[DFT (r2SCAN)] Nb2RuSi2 [C2/m, monoclinic], neutral vacancy on the Ru sublattice, 30-atom cell, μ_i = μ_i(pure element): E_form = 3.46 eV
[MACE-MPA-0 (machine-learned potential)] La6PtSe5 [C2/m], neutral Se vacancy (site 3 of 3), 36-atom cell, from the pure elements: E_form = 4.41 eV